Simulation summary

Ru3Cu4Co (space group Amm2) | PBEsol (remark: doubtful: it relaxed to a cell whose proportions differ from the given one's by over 8%) | cell volume per atom: 12.1 Å3/atom
Sn4S5Te3 (space group P3m1) | r2SCAN+D3(BJ) | ΔEf: -0.34 eV per atom
Co3PtCu4 (space group P2/m) | r2SCAN | cell volume per atom: 12.0 Å3/atom
Pd8CuAuIn6 (space group I4/mmm) | r2SCAN | cell volume per atom: 16.8 Å3/atom
Sr6AsP2At3 (space group C2/m) | r2SCAN | smallest first-neighbour distance of phosphorus: 3.035 Å | longest P bond length in the first coordination shell: 3.048 Å
AuAlTiSe4 (space group I-4) | SevenNet-l3i5+D3(BJ) (machine-learned potential) | softest optical mode frequency at q = 0 (negative if unstable): 20.71 cm-1
Mn3CuAl4 (space group Pmmm) | PBEsol+DMFT | calculated bandgap: 0.00 eV
NbAl4 (space group I4/m) | PET-MAD-S 1.6 (machine-learned potential) (remark: doubtful: the cell is unstable against strain in DFT) | bulk modulus: 101 GPa